First-principles data

Task: estimate the r2SCAN meta-GGA result for the (11-20) surface plane of Ag2YZn3 in P6/mmm.
Answer: r²SCAN adsorption energy E_ads of molecularly adsorbed CH4 -0.29 eV

Task: estimate the r2SCAN meta-GGA result for the (021) surface of Y2Si in Cmcm.
Answer: r²SCAN adsorption energy E_ads of molecularly adsorbed CH4 -0.25 eV

Task: estimate the r2SCAN meta-GGA result for the (2 1 1) surface plane of Pt3S4Sm in Pm-3n.
Answer: r²SCAN adsorption energy E_ads of molecularly adsorbed CH4 -0.31 eV

Task: estimate the r2SCAN meta-GGA result for the (11-20) surface plane of Ca4O6Ru in R-3c.
Answer: r²SCAN adsorption energy E_ads of molecularly adsorbed CH4 -0.20 eV

Q: What does r2SCAN meta-GGA give for the (10-12) surface plane of Ge3Sc5 in P6_3/mcm?
A: The r²SCAN adsorption energy E_ads of molecularly adsorbed CH4 is -0.24 eV.

Q: What does r2SCAN meta-GGA give for the (010) surface of MgPt4Cu in Cmmm?
A: The r²SCAN adsorption energy E_ads of molecularly adsorbed CH4 is -0.09 eV.

Q: What does r2SCAN meta-GGA give for the (3 1 0) surface plane of Cu4In2Sr in I4/mcm?
A: The r²SCAN adsorption energy E_ads of molecularly adsorbed CH4 is -0.19 eV.

Task: estimate the r2SCAN meta-GGA result for the (1 1 0) surface plane of B2 GdRh.
Answer: r²SCAN adsorption energy E_ads of molecularly adsorbed CH4 -0.15 eV

Q: What does r2SCAN meta-GGA give for the (1 1 0) surface plane of A15 Nb3Te?
A: The r²SCAN adsorption energy E_ads of molecularly adsorbed CH4 is -0.23 eV.

Task: estimate the r2SCAN meta-GGA result for the (1 2 0) surface plane of O19Sc20 in I4/m.
Answer: r²SCAN adsorption energy E_ads of molecularly adsorbed CH4 -0.15 eV

Task: estimate the r2SCAN meta-GGA result for the (1 1 0) surface plane of LiMnO4Si in Cmcm.
Answer: r²SCAN adsorption energy E_ads of molecularly adsorbed CH4 -0.13 eV

Task: estimate the r2SCAN meta-GGA result for the (0 0 1) surface plane of BaIn4Ir in Pmma.
Answer: r²SCAN adsorption energy E_ads of molecularly adsorbed CH4 -0.13 eV